First-principles data

Crystal & Symmetry & Functional & Result \\
\hline
Mn₃CaO₅ & No. 11 & r2SCAN+U & electrons per atom (filled shells, Mn 3d) 5.0; band centre from the valence band top (filled shells, Mn 3d) -4.17 eV; electrons per atom (filled shells, O 2p) 5.2; band centre from the valence band top (filled shells, O 2p) -4.28 eV \\
AuNbZrHf & No. 99 & r2SCAN meta-GGA & electrons per atom (filled shells, Au 5d) 9.5; band centre from the Fermi level (filled shells, Au 5d) -5.41 eV \\
AgZn2In2 & C2/c & r2SCAN meta-GGA & electrons per atom (filled shells, In 5p) 2.5; band centre from the Fermi level (filled shells, In 5p) -3.23 eV \\
Al₂Pt₈Rh & No. 12 & r2SCAN meta-GGA & electrons per atom (filled shells, Rh 4d) 8.3; band centre from the Fermi level (filled shells, Rh 4d) -2.32 eV; electrons per atom (filled shells, Pt 5d) 9.0; band centre from the Fermi level (filled shells, Pt 5d) -3.54 eV; electrons per atom (filled shells, Al 3p) 2.2; band centre from the Fermi level (filled shells, Al 3p) -5.04 eV \\
ZnRhRuZr & No. 47 & r2SCAN meta-GGA & electrons per atom (filled shells, Zr 4d) 3.0; band centre from the Fermi level (filled shells, Zr 4d) -2.86 eV; electrons per atom (filled shells, Ru 4d) 7.6; band centre from the Fermi level (filled shells, Ru 4d) -1.96 eV; electrons per atom (filled shells, Rh 4d) 8.5; band centre from the Fermi level (filled shells, Rh 4d) -2.46 eV \\
ZnCdTl₂F₆ & No. 123 & r2SCAN meta-GGA & electrons per atom (filled shells, Tl 6s) 1.9; band centre from the valence band top (filled shells, Tl 6s) -1.94 eV; electrons per atom (filled shells, Tl 6p) 0.5; band centre from the valence band top (filled shells, Tl 6p) -2.92 eV; electrons per atom (filled shells, Cd 4d) 9.9; band centre from the valence band top (filled shells, Cd 4d) -5.46 eV \\
CuRhFe₂ & No. 139 & r2SCAN meta-GGA & electrons per atom (filled shells, Fe 3d) 6.6; band centre from the Fermi level (filled shells, Fe 3d) -3.10 eV; electrons per atom (filled shells, Rh 4d) 8.5; band centre from the Fermi level (filled shells, Rh 4d) -2.96 eV; electrons per atom (filled shells, Cu 3d) 9.7; band centre from the Fermi level (filled shells, Cu 3d) -3.30 eV \\
Zr3Ni2AuAl3 & P-62m & r2SCAN meta-GGA & electrons per atom (filled shells, Al 3p) 2.5; band centre from the Fermi level (filled shells, Al 3p) -3.06 eV \\
CaRh4Ga6 & P-6m2 & r2SCAN meta-GGA & electrons per atom (filled shells, Rh 4d) 8.5; band centre from the Fermi level (filled shells, Rh 4d) -2.58 eV; electrons per atom (filled shells, Ga 4s) 1.1; band centre from the Fermi level (filled shells, Ga 4s) -6.65 eV; electrons per atom (filled shells, Ga 4p) 2.0; band centre from the Fermi level (filled shells, Ga 4p) -3.65 eV \\
HI3O8 & P21/c & r2SCAN+rVV10 & electrons per atom (filled shells, H 1s) 0.3; band centre from the valence band top (filled shells, H 1s) -6.63 eV; electrons per atom (filled shells, I 5p) 2.2; band centre from the valence band top (filled shells, I 5p) -5.27 eV; electrons per atom (filled shells, O 2p) 4.9; band centre from the valence band top (filled shells, O 2p) -2.47 eV \\
ZrAgCsS₃ & No. 11 & r2SCAN+rVV10 & electrons per atom (filled shells, Cs 5p) 6.0; band centre from the valence band top (filled shells, Cs 5p) -8.39 eV; electrons per atom (filled shells, Ag 4d) 9.7; band centre from the valence band top (filled shells, Ag 4d) -4.05 eV; electrons per atom (filled shells, Zr 4d) 2.6; electrons per atom (filled shells, S 3p) 4.8 \\
CsS₂ & No. 122 & r2SCAN+rVV10 & electrons per atom (filled shells, Cs 5p) 6.0; band centre from the valence band top (filled shells, Cs 5p) -8.11 eV; electrons per atom (filled shells, S 3p) 4.5; band centre from the valence band top (filled shells, S 3p) -2.80 eV \\